DFT results

| Crystal | Space group | Theory | Remark | Transverse speed of sound in a polycrystal [km/s] | Elastic Debye temperature [K] |
|---|---|---|---|---|---|
| BeAlCo2 | Fm-3m, cubic | PET-OMat-S (machine-learned potential) | - | 4.161 | 633.3 |
| ordered Na0.25Li0.75I | Pm-3m, cubic | SevenNet-0 (machine-learned potential) | - | 1.455 | 156.8 |
| ordered Ta0.5Nb0.5As0.75P0.25 | P1, triclinic | PET-MAD-S 1.6 (machine-learned potential) | - | 3.117 | 400.5 |
| YScTaNbO8 | P2, monoclinic | SevenNet-0+D3(BJ) (machine-learned potential) | - | 2.775 | 400.9 |
| ordered SnSe1.75S0.25 | P1, triclinic | PET-MAD-S 1.6 (machine-learned potential) | - | 1.531 | 160.3 |
| Pd3PtSiGe3 | Imm2, orthorhombic | PET-OMAD-S (machine-learned potential) | - | 1.896 | 257.8 |
| ordered Ba0.5Sr0.5HfO3 | Cmmm, orthorhombic | r²SCAN | - | 3.621 | 493.5 |
| ordered AgI0.75Br0.25 | Pm-3m, cubic | GFN1-xTB (tight binding) | - | 1.512 | 167.4 |
| ordered ZnHf0.25Zr0.75O3 | R3, rhombohedral | SevenNet-l3i5 (machine-learned potential) | - | 3.150 | 456.9 |
| Ru3Rh | Pm-3m, cubic | r²SCAN | - | 4.163 | 575.4 |
| Tl2ZnI2Cl2 | P21, monoclinic | PET-OMAD-S (machine-learned potential) | - | 0.887 | 92.51 |
| RbK5F6 | C2/m, monoclinic | PET-MAD-S 1.6+D3(BJ) (machine-learned potential) | - | 2.660 | 329.9 |
| CdMg3Te4 | Pm | PBEsol | - | 1.645 | 170.9 |
| TiFeCo2 | Fm-3m, cubic | PBEsol | doubtful | 3.057 | 449.1 |
| ordered MgAl0.5In0.5 | P2/m, monoclinic | PBEsol | - | 2.400 | 289.1 |
| CoPdNi4Si12 | Cmmm, orthorhombic | PET-OMat-S (machine-learned potential) | - | 2.878 | 404.6 |